DFT results

| Crystal | Space group | System | Method | Remark | Result |
|---|---|---|---|---|---|
| pre-reaction complex of the gas-phase ligand exchange MoBr4 + SiH2Cl2 → MoBr3Cl + SiH2BrCl | - | 2S+1 = 3 | r²SCAN-D4//ωB97X-D3(BJ) | not checked against measurements | enthalpy relative to the separated reactants at 298 K -2.1 kJ mol⁻¹ |
| β-Si3N4(0001) (6.0 NH2/nm², 6.0 NH/nm²) | - | surface N atom (bonded to 2 Si, and to Hf of the adsorbate; 1.5 Å below the adsorbate-free surface's top heavy atom) beside the adsorbed product of the step Hf-N-H* + BCl3 → Hf-N-BCl2* + HCl (earlier: HfCl4 binds at N-H and loses Cl as HCl, then NH3 replaces the grafted group's Cl with NH2, releasing HCl (three times)), adsorbed at a surface density of 0.67 × 10¹⁴ per cm² | r²SCAN+rVV10 | the product may have lower forms | r(N-Si) 1.68 Å; N–Hf bond length to the adsorbate 2.16 Å |
| AlN (aluminum nitride) | #186 | B4 structure, compression ∥ [0001], uniaxial stress state | DFT (r2SCAN) | not checked against measurements | ideal compressive strength (first maximum of the true stress) 18.2 GPa; compressive ε_eng at σ_peak 8.6 %; normalised ideal strength σid/E 0.053 |
| an isolated pair of neutral Ru and Te atoms | - | lowest electronic state found, spin-unrestricted | scalar-relativistic r²SCAN | - | ⟨S²⟩ at 0.8 Å 2.01; ⟨S²⟩ at 0.9 Å 2.01; ⟨S²⟩ at 1 Å 2.01; ⟨S²⟩ at 1.1 Å 2.01; ⟨S²⟩ at 1.2 Å 2.04; ⟨S²⟩ at 1.3 Å 2.07 |
| fluorinated α-Al2O3(0001) (15.3 bridging F nm⁻²) after exchange of 2.2 O nm⁻² for 2 F apiece | - | removal of one surface atom as AlF3(g), cell area 1.37 nm² | HSE06//r²SCAN+rVV10 | not checked against measurements; a rebuilt layer, which a real surface needn't reach; an upper bound | lowest-energy removal cost among the sites examined, any ligands taken off the surface 2.78 eV |
| dissociative electron ionisation of an isolated SiF(SH) molecule into SiF⁺, neutral SH and 2 outgoing electrons | - | - | CCSD(T)//ωB97X-D3(BJ) | not checked against measurements | reaction threshold energy from thermochemistry at 0 K 11.08 eV |
| Si-terminated tetragonal MoSi2(112) with one Mo atom 3.1 Å below the surface replaced by B | - | boron relaxes away from the ideal site | rev-vdW-DF2 | this method missed its lab check on pure metals; a host atom moved far off its site; metastable, as the impurity lies lower away from the site; reference state: metastable, as the impurity lies lower away from the site | solute segregation energy (zero at the corresponding site 5.0 Å deep, negative where this site is more stable) -1.40 eV |
| zinc blende Ga0.75Sc0.25N with Lu on 4.17% of the cation sites | - | stress-free, one quasi-random Ga34Sc12Lu2N48 cell | r²SCAN+rVV10 | - | Bader charge of Ga (average) 1.62 e; Bader charge of Sc (average) 1.88 e; Bader charge of Lu (average) 1.93 e; Bader charge of N (average) -1.70 e |